Simulation summary

We ran PET-OMat-S (machine-learned potential) on La5YSe4 in I4/m, No. 87 (remark: without LO-TO splitting) and found that its highest-frequency Γ mode without LO–TO splitting is 171 cm^-1.